First-principles data

Interstitial C next to interstitial N in diamond cubic Si (Fd-3m) (charge 0, spin 1/2, about Cs symmetry, nucleus: Si with 4 Si at 2.32 to 2.36 Å, 3.42 Å from the atom with the most spin, mean of 2 alike) was studied in HSE06 hybrid DFT, where its local spin population from Voronoi analysis equals 0.036 electrons, its Ns↑ − Ns↓ in the atom's PAW sphere equals 0.004 electrons and its p-orbital spin population in the atom's PAW sphere equals 0.014 electrons.